{"compound": "PtLaAsO", "space_group": "P4/nmm", "method": "PBEsol", "formation energy [eV/atom]": -1.89}
{"compound": "triclinic V2Mg2O7", "system": "uniaxial [100] strain of +0.8%", "method": "r²SCAN", "lowest zone-centre optic mode frequency (negative when imaginary) [cm⁻¹]": 67.56, "direction-averaged optical dielectric constant": 3.769, "static refractive index n(0) averaged over directions": 1.941}
{"compound": "ordered In0.75Al0.25N", "space_group": "R-3m", "method": "PBEsol", "average volume per atom [Å³ per atom]": 11.4}
{"compound": "LaRhGa6 intermetallic", "space_group": "P4/mmm", "method": "HSE06", "density of states N(E) averaged over approximately EF ± 0.2 eV [states/eV per atom]": 0.277}
{"compound": "Cs2VMnF6", "space_group": "Fm-3m", "method": "HSE06", "ρ_calc [g/cm3]": 5.004, "mean nearest-neighbor separation [Å]": 2.328, "lattice parameter along the a axis [Å]": 8.639, "average of the 12 shortest interatomic distances from the Cs site [Å]": 3.054}
{"compound": "Co4Ni", "space_group": "I4/m", "method": "HSE06", "remark": "doubtful: the cell isn't fully relaxed", "net magnetic moment μ [μB/atom]": 1.73}
{"compound": "TaNiGa", "space_group": "I4mm", "method": "PBEsol", "formation energy [eV/atom]": -0.33}
{"compound": "CSe2", "space_group": "Cmce", "system": "under 4.5 GPa pressure", "method": "HSE06+D3", "unit-cell parameter c [Å]": 8.712, "ρ_calc [g/cm3]": 4.207, "mean nearest-neighbor separation [Å]": 1.685, "shortest bond length from C to its first coordination sphere [Å]": 1.685, "maximum first-shell bond length around carbon [Å]": 1.685, "ΔV/V [%]": -32.39}